Computed values

## otherwise uncovered (001) face of silicon in its 2×1 reconstruction, loss peak (mostly the Si-H stretch of SiH bonded to Ge and two Si) in the infrared difference spectrum (after less before, reacting groups only, field normal to the surface, 20 cm-1 line width) of the step H* + H* → H2(g) (at the two atoms of one dimer (Si-H and Ge-H)), slab model with a cell area of 2.4 nm²
r2SCAN+rVV10 results
remark: the product may have lower forms
harmonic wavenumber: 2171 cm-1

## SiBr4 adsorbed on bare NiSi(010), in the setting Pnma, whose b is the shortest axis, coverage 0.89 per nm², intact
r2SCAN+rVV10 results
remark: the thin slab distorts; the surface is metastable, as it has a lower form; at best metastable, as a reacted form is lower in r2SCAN+rVV10
deformation energy of the surface: 0.08 eV
deformation energy of the adsorbate: 0.02 eV
interaction energy of the deformed adsorbate and surface: -0.91 eV
nonlocal dispersion term of the adsorption energy: -0.48 eV
zero-point energy change on adsorption: 0.01 eV
highest harmonic wavenumber of the adsorbate: 493 cm-1